Calculated properties

Calculations on Sb substituting for Sn in SnSi5C6 (space group P-4m2) (1 in 4) with r²SCAN yield a substitution energy of 1.64 eV.
Calculations on substitutional Be on the B site in Al2InBP4 (space group Amm2) (1 in 4) with r²SCAN yield a substitution energy of -1.18 eV.
Calculations on substitutional Cs on the Na site in VNa2KO4 (space group I-42m) (1 in 8) with r2SCAN+D3(BJ)-ATM yield a substitution energy of 0.84 eV.
Calculations on substitutional Y on the Np site in In3Np (space group Pm-3m) (1 in 8) with GGA-PBEsol (remark: doubtful) yield a substitution energy of -2.01 eV.
With r²SCAN, we obtain for Pb substituting for Zn (site 2 of 2) in ZnAs2 (space group P21/c) (1 in 8) a substitution energy of 1.59 eV.
Calculations on substitutional Br on the Te site (site 3 of 6) in InBiSb2Te6 (space group Cm) (1 in 18) with rVV10 yield a substitution energy of -0.67 eV.
Calculations on Lu substituting for Hf (site 1 of 2) in Hf2Ti2S5Se3 (space group P3m1) (1 in 8) with SevenNet-l3i5+D3(BJ) (machine-learned potential) yield a substitution energy of 0.16 eV.
With MACE-MPA-0 (machine-learned potential), we obtain for Pb substituting for Ge in V6AlGe (space group Pm-3) (1 in 4) a substitution energy of 2.30 eV.
With r²SCAN, we obtain for substitutional Si on the Sb site in Y4Sb3 (space group I-43d) (1 in 12) a substitution energy of 0.84 eV.
Calculations on Zr substituting for Ti in TiW2 (space group Fd-3m) (1 in 8) with r²SCAN yield a substitution energy of -0.48 eV.
Calculations on substitutional Al on the Cd site in Zn3CdSe2Te2 (space group P3m1) (1 in 4) with SevenNet-0 (machine-learned potential) yield a substitution energy of -0.50 eV.
Calculations on substitutional Rh on the Ir site (site 1 of 3) in Ir5Sc6Mg (space group C2/m) (1 in 10) with r²SCAN yield a substitution energy of 0.26 eV.
With optB88-vdW, we obtain for substitutional Pb on the Ti site in ZnTi2N MAX phase (1 in 16) (remark: doubtful: it includes the strain energy of another functional's geometry) a substitution energy of 3.37 eV.
Calculations on substitutional F on the N site in CuBC4N4 (space group P-43m) (1 in 16) with GGA-PBEsol yield a substitution energy of 1.29 eV.
Calculations on substitutional Fe on the Ti site in TiZr3N (space group R-3m) (1 in 7) with r²SCAN (remark: doubtful: the cells may be in different spin or electronic states, so their differences needn't come from the stated change) yield a substitution energy of 0.26 eV.
With GGA-PBEsol, we obtain for substitutional In on the Ga site in GaPdLa (space group P-6m2) (1 in 12) a substitution energy of 0.36 eV.
Calculations on substitutional As on the N site (next to 1 Ge and 3 Si) in ZrGe2Si3N8 (space group Imm2) (1 in 16) with GGA-PBEsol yield a substitution energy of 3.68 eV.
Calculations on substitutional As on the Si site in Ni2La2GeSi (space group P4mm) (1 in 4) with LDA (remark: doubtful: it includes the strain energy of another functional's geometry) yield a substitution energy of -0.60 eV.
With GGA-PBEsol, we obtain for Bi substituting for Co in C15 NbCo2 (space group Fd-3m) (1 in 16) a substitution energy of 2.03 eV.
With r2SCAN+D3(BJ), we obtain for substitutional Te on the S site (site 1 of 3) in Sn3HfS4Se4 (space group P1) (1 in 12) a substitution energy of 1.08 eV.
With r2SCAN+SOC, we obtain for substitutional Cd on the Zr site in ZrCo2Si2 (space group I4/mmm) (1 in 5) a substitution energy of 3.77 eV.
Calculations on Zn substituting for Pd in Sc2Pd2Ag (space group P4/mbm) (1 in 12) with LDA (remark: doubtful: it includes the strain energy of another functional's geometry) yield a substitution energy of 1.06 eV.
Calculations on substitutional Cd on the In site in ordered Mg2.5Zn0.5In (space group C2/m) (1 in 8) with GGA-PBEsol yield a substitution energy of 0.03 eV.
With r²SCAN, we obtain for substitutional Ge on the Al site in AlCaB3O7 (space group Cmme) (1 in 4) a substitution energy of 6.75 eV.